{"compound": "Au4OS", "space_group": "P-43m", "method": "r²SCAN", "volume [Å³/atom]": 20.6}